Computed values

* polar orthorhombic HfO$_{2}$ with Ce substituting for 6.25% of the cations, biaxially strained (+1%) (001) film, single Hf$_{30}$Ce$_{2}$O$_{64}$ SQS, coherent polarization reversal through the tetragonal structure: DFT (r2SCAN) (remark: not checked against measurements; the tetragonal structure is distorted) ΔE(reversed − initial), same dopant site occupancy 3.2 meV per formula unit, half of the polarisation reversal 2P_s along the c-axis 45.9 μC/cm²